DFT results

RbK3In2Br6 (C2/m) / r²SCAN+rVV10 / Rb 4p electron count per atom (filled states): 6.0 / Rb 4p-band center vs. VBM (occupied states): -9.97 eV / K 3p electron count per atom (filled states): 6.0 / K 3p-band center vs. VBM (occupied states): -12.72 eV / In 5s electron count per atom (filled states): 1.9 / In 5s-band center vs. VBM (occupied states): -2.17 eV
monoclinic Cs3PaF8 (C2/c) / DFT (r2SCAN) / Cs 5p electron count per atom (filled states): 5.9 / Cs 5p-band center vs. VBM (occupied states): -4.47 eV / Pa 6d electron count per atom (filled states): 1.3 / Pa 6d-band center vs. VBM (occupied states): -2.30 eV / Pa 5f electron count per atom (filled states): 1.3 / Pa 5f-band center vs. VBM (occupied states): -1.39 eV
cubic Tb3Rh4Ge13 (Pm-3n) / DFT (r2SCAN) / Ge 4p electron count per atom (filled states): 2.6 / barycentre of the filled part of the Ge 4p band referenced to the Fermi energy: -3.55 eV
trigonal Ni2AsSe3 (P-3m1) / r²SCAN+rVV10 / Se 4p electron count per atom (filled states): 4.3 / barycentre of the filled part of the Se 4p band referenced to the Fermi energy: -3.95 eV
monoclinic (NH4)2NbOF5 (C2/c) / r²SCAN+rVV10 / O 2p electron count per atom (filled states): 4.7 / O 2p-band center vs. VBM (occupied states): -0.59 eV / F 2p electron count per atom (filled states): 5.6 / F 2p-band center vs. VBM (occupied states): -2.17 eV
monoclinic C9H19ClN2O2S2Si (Pc) / r²SCAN+rVV10 / Cl 3p electron count per atom (filled states): 5.7 / Cl 3p-band center vs. VBM (occupied states): -0.47 eV
monoclinic KLi2Bi3S6 (C2/m) / DFT (r2SCAN) / K 3p electron count per atom (filled states): 6.0 / K 3p-band center vs. VBM (occupied states): -13.00 eV / Bi 6s electron count per atom (filled states): 2.0 / Bi 6s-band center vs. VBM (occupied states): -9.84 eV / Bi 6p electron count per atom (filled states): 2.2 / S 3p electron count per atom (filled states): 4.9
orthorhombic Cs4Mg3H10 (Cmce) / DFT (r2SCAN) / Cs 5p electron count per atom (filled states): 6.0 / Cs 5p-band center vs. VBM (occupied states): -7.81 eV / H 1s electron count per atom (filled states): 1.7 / H 1s-band center vs. VBM (occupied states): -1.34 eV
monoclinic FrEuPS4 (P2_1/m) / r²SCAN+rVV10 / Eu 5d electron count per atom (filled states): 1.3 / Eu 4f electron count per atom (filled states): 6.9 / Eu 4f-band center vs. VBM (occupied states): -0.11 eV / P 3p electron count per atom (filled states): 2.8 / S 3p electron count per atom (filled states): 4.6 / S 3p-band center vs. VBM (occupied states): -4.30 eV
monoclinic CdCN3H6Br3 (C2/c) / r²SCAN+rVV10 / H 1s electron count per atom (filled states): 0.5 / H 1s-band center vs. VBM (occupied states): -7.63 eV / Br 4p electron count per atom (filled states): 5.7 / Br 4p-band center vs. VBM (occupied states): -1.08 eV
Sr4BiAsO (I4mm) / r²SCAN+rVV10 / As 4p electron count per atom (filled states): 5.0 / As 4p-band center vs. VBM (occupied states): -1.13 eV / O 2p electron count per atom (filled states): 5.4 / O 2p-band center vs. VBM (occupied states): -3.16 eV
Fe3Ni2Pd3 (Pmmm) / DFT (r2SCAN) / Fe 3d electron count per atom (filled states): 6.5 / barycentre of the filled part of the Fe 3d band referenced to the Fermi energy: -3.38 eV / Ni 3d electron count per atom (filled states): 8.8 / barycentre of the filled part of the Ni 3d band referenced to the Fermi energy: -2.01 eV / Pd 4d electron count per atom (filled states): 9.3 / barycentre of the filled part of the Pd 4d band referenced to the Fermi energy: -3.61 eV
monoclinic LaCoB5O10 (P2_1/c) / r²SCAN+U / B 2p electron count per atom (filled states): 1.1 / B 2p-band center vs. VBM (occupied states): -5.70 eV / O 2p electron count per atom (filled states): 4.9 / O 2p-band center vs. VBM (occupied states): -3.53 eV
monoclinic Ca2Mg3Pt2 (C2/m) / DFT (r2SCAN) / Pt 5d electron count per atom (filled states): 9.5 / barycentre of the filled part of the Pt 5d band referenced to the Fermi energy: -3.16 eV
orthorhombic MnPdRhS4 (Imma) / DFT (r2SCAN) / S 3p electron count per atom (filled states): 4.5 / barycentre of the filled part of the S 3p band referenced to the Fermi energy: -4.12 eV
double perovskite Ba2NiMoO6 (Fm-3m) / r²SCAN+U / Ba 5p electron count per atom (filled states): 5.9 / Ba 5p-band center vs. VBM (occupied states): -10.13 eV / Ni 3d electron count per atom (filled states): 8.2 / Ni 3d-band center vs. VBM (occupied states): -2.56 eV / Mo 4d electron count per atom (filled states): 3.4 / Mo 4d-band center vs. VBM (occupied states): -3.91 eV